[PBEsol on r2SCAN geometries] Si(111) with an on-top H monolayer (one per top Si) in which Br replaces H at an areal density of 2.6 nm⁻², recoil ejection of Br from the surface, 1.15 nm² slab at 0 K, outermost Br launched along the outward normal, 1 bond to substrate Si (remark: the same calculation in r2SCAN missed its lab check on differences between elements' cohesive energies): neutral Br removal energy at frozen geometry = 3.88 eV